{"compound": "Si vacancy near the interface between SiO2 and relaxed Si0.25Ge0.75(001)", "system": "2.4 Å into the Si0.25Ge0.75 from interface 1, at a site bonded to 2 Ge + 2 Si", "method": "HSE06", "remark": "one site in one model; the defect moves or rebonds away from this site; includes a wider rearrangement of the stack; its rebonding leaves an atom further out short of a bond; not converged with the cell's size; this method missed its lab check; includes rebonding", "vertical trap level above EV of Si0.25Ge0.75, charge state -3 → -2 [eV]": 0.58, "mass-weighted structural difference between the equilibrium geometries in charge states -2 and -3 [amu^½ Å]": 30.8}
{"compound": "Ga migration in bulk Rh", "method": "GGA-PBEsol", "remark": "the same calculation in r2SCAN missed its lab check", "activation energy for migration of the Ga–vacancy pair on Rh sites [eV]": 1.78}
{"compound": "elemental silver", "space_group": "Fm-3m", "system": "monovacancy paired with substitutional indium (V_Ag–In_Ag), in the lowest form on its migration path", "method": "GGA-PBEsol", "remark": "a rival form or path lies close; this method missed its lab check", "trace of the relaxation volume tensor [Å3]": -1.6}
{"compound": "an antiparallel bilayer of MgCl2 on GaS in AbbA CbA stacking", "system": "sites lettered from the bottom, anions in capitals, strained to a common lattice", "method": "HSE06-D3(BJ) on r2SCAN+rVV10 geometries", "remark": "not checked against measurements; sensitive to the layer spacing, which this method didn't relax", "total energy relative to the AbbA BaC-stacked bilayer [meV per unit cell]": -0.83}
{"compound": "the reaction H2O* + Cl* → HCl* + OH* on Al-terminated NiAl(100)", "method": "harmonic transition-state theory on RPBE//rev-vdW-DF2", "remark": "freeing the products takes more than this barrier; a lower minimum lies just before the saddle; no saddle, and the path may rise further; a reactant or product has no intact minimum", "log10 of the forward rate constant in s⁻¹ at 200 °C, per site at unit coverages": 6.1, "log10 of the forward rate constant in s⁻¹ at 300 °C, per site at unit coverages": 7.3, "log10 of the forward rate constant in s⁻¹ at 400 °C, per site at unit coverages": 8.1}
{"compound": "amorphous indium gallium oxide with an atomic In:Ga ratio of 2:1", "system": "O atom (bonded to 3 In and 1 Ga; 2.89 Å from the defect) at interstitial H (charge +1; as a hydroxyl; nearest metals Ga at 2.6 Å, In at 2.7 Å, In at 2.8 Å, In at 2.8 Å and Ga at 3.1 Å)", "method": "r²SCAN", "remark": "not checked against measurements; a learned potential made the glass; without the cell's charged background, about 0.2 eV higher per unit of positive charge; with the core hole its sign may differ", "O 1s binding energy shift without final-state effects, relative to the O average in the defect-free film [eV]": 0.18, "initial-state chemical shift of the O 1s XPS binding energy from the same atom's defect-free value [eV]": 0.03}
{"compound": "SbCl(NiPr2)⁺ + Cl + 2e⁻ channel in electron ionization of gaseous SbCl2(NiPr2)", "method": "ωB97M-V//ωB97X-D3(BJ)", "remark": "not checked against measurements", "thermodynamic threshold (T = 0 K) [eV]": 10.17}
{"compound": "MgF2(110) surface", "system": "ligand transfer F* + SiCl(CH3)3 → Cl* + SiF(CH3)3, which hands Cl to a top Mg atom (originally bonded to 5 F), 1.58 nm² cell", "method": "RPBE//r2SCAN+rVV10", "remark": "not checked against measurements", "ΔE of the deepest bound state found vs. the separated reactants [eV]": -0.16}
{"compound": "ordered Hf0.5Zr0.5O2", "space_group": "Pc", "system": "titanium substituting for hafnium paired with lanthanum substituting for zirconium (Ti_Hf–La_Zr), polar orthorhombic phase, Hf and Zr in alternate (001) planes, charge 0, spin 1/2, about C1 symmetry, nucleus: Hf with 7 O at 2.01 to 2.32 Å, 2.14 Å from the atom with the most spin", "method": "DD-PBE0 on HSE06 geometries", "remark": "a lower, rearranged state exists", "local spin population from Voronoi analysis [electrons]": 0.000}
{"compound": "additional S atom in a-WN", "system": "in one cell, at the most stable site, with nearby atoms W 2.50, W 2.52, W 2.53, W 2.59, N 2.63, W 2.65, N 2.70, W 2.77, N 2.80 Å away, without zero-point energy", "method": "PBEsol on rescaled r2SCAN geometries", "remark": "not checked against measurements; a learned potential made the glass", "solution energy E_sol at the lowest-energy site (per atom, referenced to triplet S2 gas) [eV]": -1.29}
{"compound": "hydroxylated (0001) slab of hexagonal La2O3 bearing 10.0 OH per square nanometer of surface", "system": "reaction O-H* + O-Zr(NEtMe)3* → (O)2Zr(NEtMe)2* + HNEtMe (later ligand exchange; following O-H* + Zr(NEtMe)4 → O-Zr(NEtMe)3* + HNEtMe; the grafted Zr is bonded to one O and one OH of the surface), 1.20 nm² cell", "method": "transition-state theory on ωB97M-V//r2SCAN+rVV10", "remark": "r2SCAN+rVV10 missed its lab check on barriers", "log10 of the rate constant in s⁻¹ at 100 °C": 10.3, "log10 of the rate constant in s⁻¹ at 200 °C": 10.8, "log10 of the rate constant in s⁻¹ at 300 °C": 11.2, "log10 of the rate constant in s⁻¹ at 400 °C": 11.4}
{"compound": "wurtzite aluminium nitride", "space_group": "P63mc", "system": "native nitrogen interstitial paired with hafnium substituting for aluminum (N_i–Hf_Al), charge 0, Cs symmetry", "method": "HSE06 at r2SCAN's lattice", "length of the defect's N-N bond [Å]": 1.472}
{"compound": "W(110) (clean)", "system": "band of the symmetric W-C stretch of C bonded to Mo, O and three W (mixed with the skeletal bend at C bonded to Mo, O and three W; the higher in wavenumber of 2 such; one mode per cell) at the reacting site after the step Mo(CO)6 → Mo(CO)5* + CO*, 1.1 nm² cell", "method": "GGA-PBEsol", "remark": "such values missed their lab check in r2SCAN+rVV10; the product may have lower forms", "band position (harmonic approximation) [1/cm]": 577}
{"compound": "4H-carborundum", "system": "palladium substituting for silicon (Pd_Si), 4H polytype, charge +2, on the Si site with 4 C at 1.89 to 1.90 Å, atom: Si with 4 C at 1.87 to 1.90 Å, 3.1 Å from the defect", "method": "HSE06 ΔSCF on r2SCAN geometries", "remark": "such values missed their lab check; the frozen core may make Si's shifts 10 to 20% too large", "Si 2p XPS chemical shift vs. the equivalent site in the defect-free crystal [eV]": 0.79, "Si 2p core-level binding energy shift relative to the average over Si sites in the perfect crystal [eV]": 0.81}
{"compound": "boron nitride", "space_group": "P63/mmc", "system": "layered hexagonal structure, in shear on (0001) along [2-1-10], other stresses relaxed", "method": "r2SCAN+rVV10", "elastic strain energy per atom at a shear strain of 14% [meV atom⁻¹]": 2.3}
{"compound": "sapphire (aluminium oxide)", "system": "cobalt substituting for aluminum (Co_Al), net spin 3 μB at charge -1 and 2 μB at charge -2", "method": "DD-r2SCAN", "transition level ε(2-/-) measured from the VBM [eV]": 8.11, "transition level ε(2-/-) measured down from the CBM [eV]": 2.04}
{"compound": "aq. HO2⁻ oxidation of Si(SiH3)(OH)2-SiH3 (Si-Si bond, Si cluster model)", "system": "2 further explicit waters, etchant at 1 mol/L, multistep oxidation", "method": "DLPNO-CCSD(T)/CBS//B3LYP-D4 plus ωB97M-V/SMD solvation", "remark": "this method missed its lab check", "ΔG‡(25 °C, largest rise from reactants or any earlier minimum) [kJ mol⁻¹]": 21.8, "common logarithm of the transition-state theory (TST) rate per bond per second in 1 molar etchant at 25 °C": 9.0}
{"compound": "the reaction CO2* → CO* + O* on Al-terminated RuAl(100) precovered with 11.2 CO per nm²", "system": "1.07 nm² cell", "method": "harmonic transition-state theory on rev-vdW-DF2", "remark": "this method missed its lab check on clean surfaces' barriers; the layer rearranges into a higher form than its reference, and a lower one may exist", "log10 of the reverse reaction rate per site in s⁻¹ at unit coverages and 300 °C": 8.9, "log10(reaction probability per collision from the gas) at 300 °C, site blocking by the layer ignored": -10.2}
{"compound": "molybdenum monophosphide", "space_group": "P-6m2", "system": "Ir_i migration", "method": "PBEsol on r2SCAN geometries", "remark": "not checked against measurements", "migration energy for three-dimensional diffusion [eV]": 1.94, "formation energy of the highest transition state for Ir migration, referenced to bulk Ir [eV]": 7.59}
{"compound": "F-decorated N dangling bond with two Si neighbours near the interface of Si3N4 on the polar surfaces of GaN", "system": "2.5 Å into the amorphous Si3N4 from interface 2, the N face, (000-1), of GaN against Si3N4", "method": "HSE06", "remark": "one site in one model; the glass itself may hold the carrier; a lower structure may be missing; the passivant doesn't stay bonded at the defect; the defect moves or rebonds away from this site; this method missed its lab check", "Fermi level position above the GaN VBM where the stable charge state changes between +2 and +1 [eV]": 0.78}
{"compound": "zinc-blende ZnSe", "space_group": "F-43m", "system": "vacancy on the Se sublattice, charge +2, no free-carrier scattering, 1e20 defects/cm³", "method": "PBEsol (partly with r2SCAN force constants) + T-matrix and Boltzmann transport", "remark": "the same calculation in r2SCAN missed its lab check on dopants that give free carriers; the defect's scattering is probably a little low; a lower structure may have been missed; this charge state may not be the stable one", "mean phonon-defect scattering rate τ⁻¹ at a frequency of 0.5 THz [ns⁻¹]": 0.50, "mean phonon-defect scattering rate τ⁻¹ at a frequency of 1 THz [ns⁻¹]": 13, "mean phonon-defect scattering rate τ⁻¹ at a frequency of 1.5 THz [ns⁻¹]": 96, "mean phonon-defect scattering rate τ⁻¹ at a frequency of 2 THz [ns⁻¹]": 92, "mean phonon-defect scattering rate τ⁻¹ at a frequency of 3 THz [ns⁻¹]": 90}
{"compound": "amorphous gallium zinc oxide with an atomic Ga:Zn ratio of 5:1", "system": "Ga atom (bonded to 5 O; 3.68 Å from the defect) at interstitial H (charge -1; as H on metal; nearest metals Ga at 1.6 Å, Ga at 2.1 Å, Ga at 2.5 Å, Ga at 3.0 Å and Ga at 3.7 Å)", "method": "HSE06 on r2SCAN geometries", "remark": "such values missed their lab check; a learned potential made the glass; usually not the lowest form at this charge; includes a lasting rearrangement of the glass", "C_Q(⁷¹Ga) [MHz]": 7.3}
{"compound": "monoclinic HfO2", "space_group": "P21/c", "system": "Mg on Hf's site next to Ti on Hf's site, charge 0", "method": "r²SCAN", "remark": "such values missed their lab check", "initial-state O 1s core-level shift ΔEB with respect to the perfect crystal for the atom at 1.2 Å from the defect centre [eV]": 0.05, "initial-state O 1s core-level shift ΔEB with respect to the perfect crystal for the atom at 1.9 Å from the defect centre [eV]": 1.96, "initial-state O 1s core-level shift ΔEB with respect to the perfect crystal for the atom at 2.3 Å from the defect centre [eV]": 0.31, "initial-state O 1s core-level shift ΔEB with respect to the perfect crystal for the atom at 2.6 Å from the defect centre [eV]": -0.43, "initial-state O 1s core-level binding-energy shift relative to the perfect crystal (single atom 2.9 Å from the defect center, lower value of the 2 inequivalent sites at that distance) [eV]": -0.16, "initial-state O 1s core-level shift (CLS, binding-energy scale) from pristine bulk for one atom in the shell 2.9 Å from the defect center, higher in value of the shell's 2 site classes [eV]": 0.38}
{"compound": "amorphous In-Ga-Zn oxide (In:Ga:Zn = 3:2:1)", "system": "O atom (bonded to 3 In and 1 Ga; 3.09 Å from the defect) (the higher in shift of 2 such) at interstitial H (charge +1; as a hydroxyl; nearest metals Ga at 2.4 Å, In at 2.6 Å, Ga at 2.7 Å, Ga at 3.1 Å and Ga at 3.2 Å)", "method": "r²SCAN", "remark": "not checked against measurements; a learned potential made the glass; includes a lasting rearrangement of the glass; without the cell's charged background, about 0.2 eV higher per unit of positive charge; with the core hole its sign may differ", "O 1s binding energy shift without final-state effects, relative to the O average in the defect-free film [eV]": 0.19, "initial-state chemical shift of the O 1s XPS binding energy from the same atom's defect-free value [eV]": 0.04}